Computed values

[r2SCAN+rVV10 with HSE06 band edges] trigonal Nd2O2S(01-11)/chalcopyrite MgGeP2(110) heterojunction (remark: 4f levels left out): valence band lineup (Nd2O2S measured from MgGeP2) = -1.43 eV, conduction band lineup (Nd2O2S measured from MgGeP2) = 0.374 eV
[r2SCAN+rVV10 with HSE06 band edges] Pa-3 ZnSe2(110) on P21/c As2Se3(010): valence band lineup (ZnSe2 measured from As2Se3) = 0.530 eV, conduction band lineup (ZnSe2 measured from As2Se3) = 0.218 eV
[r2SCAN+rVV10 with HSE06 band edges] cubic KMgF3(100)/tetragonal Bi2OS2(001) heterojunction: valence band lineup (KMgF3 measured from Bi2OS2) = -4.30 eV, conduction band lineup (KMgF3 measured from Bi2OS2) = 4.56 eV
[r2SCAN+rVV10 with HSE06 band edges] ML arsenene supported on Sb(0001) (remark: this method failed a lab check: a barrier's change between two contacts, against spectra): Ec − EF at the interface = 0.558 eV, EF − Ev at the interface = 1.55 eV